At the r2SCAN level, interstitial H near the interface of amorphous La2O3 on amorphous SiO2 (1.6 Å into the amorphous La2O3 from interface 2, bonded to 1 La + 1 O at charge +1, bonded to 4 La at charge -1) (remark: one site in one model; includes a wider rearrangement of the stack; the H stays a proton, with its electrons on the stack's own atoms; not converged with the cell's size; its depth differs with its charge; the same calculation in HSE06 missed its lab check) shows an effective U for charge state 0 of -2.63 eV.